Simulation summary

ZrS2, sheet, -0.75% biaxial strain in its plane
functional: HSEsol
conduction band minimum below the vacuum level: 5.11 eV

cubic HfO2 [Fm-3m], at 9 GPa
functional: WC
calculated electronic band gap: 3.79 eV
experiment: HfO2 (monoclinic, P21/c) at ambient pressure: band gap 5.7 eV